Computed values

With HSE06, we obtain for calcium acetylide (No. 136) a theoretical band gap of 3.25 eV.